Simulation summary

MACE-MPA-0 (machine-learned potential) run on CoIn [#221], lattice parameters set to RhIn values (remark: without LO-TO splitting) finished: highest optical phonon frequency at Γ = 141 1/cm
DFT-HSE06 run on CuGa2AsS2 [#119], under uniaxial strain of +1% in the [100] direction (remark: without LO-TO splitting) finished: highest optical phonon frequency at Γ = 349 1/cm
DFT-r2SCAN run on CoSnO2 [#194] (remark: without LO-TO splitting) finished: highest optical phonon frequency at Γ = 581 1/cm
MACE-MPA-0 (machine-learned potential) run on MgLa3Y2 [#123] (remark: without LO-TO splitting) finished: highest optical phonon frequency at Γ = 185 1/cm
EAM (force field) run on Pd2Pt2Al [#12], lattice parameters set to Ni2Pt2Al values (remark: without LO-TO splitting) finished: highest optical phonon frequency at Γ = 337 1/cm
rVV10 run on HfW2S2Se4 [#156] (remark: without LO-TO splitting) finished: highest optical phonon frequency at Γ = 332 1/cm
r2SCAN+D3(BJ) run on ZrTiSnS6 [#156], under uniaxial strain of +2% in the [11-20] direction (remark: without LO-TO splitting) finished: highest optical phonon frequency at Γ = 370 1/cm
PET-OMAD-S+D3(BJ) (machine-learned potential) run on RuIn3 [#136] (remark: without LO-TO splitting) finished: highest optical phonon frequency at Γ = 266 1/cm
DFT-PBEsol run on Ta2Ti4C3 [#156] (remark: without LO-TO splitting) finished: highest optical phonon frequency at Γ = 656 1/cm
DFT-PBEsol run on In5PAs4 [#119], ε_biax = +2.4% in the (001) plane (remark: without LO-TO splitting) finished: highest optical phonon frequency at Γ = 287 1/cm
DFT-HSE06 run on Ba3SrAg4Se6 [#8] (remark: without LO-TO splitting) finished: highest optical phonon frequency at Γ = 171 1/cm
DFT-r2SCAN run on Fe6Al3VSi2 [#65], under uniaxial strain of +0.8% in the [001] direction (remark: without LO-TO splitting) finished: highest optical phonon frequency at Γ = 401 1/cm
PET-OMat-S (machine-learned potential) run on CaZn3Ge [#107] (remark: without LO-TO splitting) finished: highest optical phonon frequency at Γ = 219 1/cm
DFT-r2SCAN run on Cd2Be4SOTe4 [#5] (remark: without LO-TO splitting) finished: highest optical phonon frequency at Γ = 776 1/cm
PET-OMat-S (machine-learned potential) run on SrHfV2O8 [#12] (remark: without LO-TO splitting) finished: highest optical phonon frequency at Γ = 940 1/cm
DFT-PBEsol run on SrGeNb2O8 [C2/m] (remark: without LO-TO splitting) finished: highest optical phonon frequency at Γ = 900 1/cm